At the rSCAN level, TaCo2Sb2 (P-3m1) shows a mean density of states in a window of roughly ±0.2 eV centred on E_F of 0.602 states/eV per atom.
At the HSE06 level, InAl3N4 (Amm2) (-2.4% uniaxial strain along [100], other dimensions held) shows a calculated E_g^dir of 3.160 eV.
At the r²SCAN+rVV10 level, Rb2BaCd2O4 (C2/m) (remark: doubtful: it includes the strain energy of another functional's geometry) shows a formation energy of -1.7 eV atom⁻¹.
According to PBEsol, GeSi2 (P3m1) has a mean atomic volume of 21 Å3/atom.